First-principles data

## α-quartz SiO2(0001) with 9.7 geminal silanols per nm², etch step (*O)SiCl3 + HCl(g) + H2O(g) → *OH + H2O(g) + SiCl4(g) (HCl breaking the last Si-O back bond, with H2O as the proton's relay; once the site has reacted with 1 HCl), 1.44 nm² cell
r²SCAN+rVV10 results
remark: this method missed its lab check on barriers; a lower adsorbed state, with the proton already passed, may exist
activation barrier (from the adsorbed state): 1.24 eV

## Si(100)-(2×1) passivated with one H per dimer atom (two per dimer), etch step (*Si)2(*SiH)SiH + NH3(g) → (*Si)(*SiH)SiH(NH2) + *SiH (NH3 breaking the Si-Si back bond), in-plane supercell area: 1.18 nm2
rev-vdW-DF2//r²SCAN+rVV10 results
remark: r2SCAN+rVV10 missed its lab check on barriers; a higher saddle may lie on the way
activation barrier (from the adsorbed state): 1.41 eV
transition-state energy (relative to the separated reactants): 1.18 eV
reverse barrier: 0.87 eV
overall barrier (largest rise from any state to a later one): 1.41 eV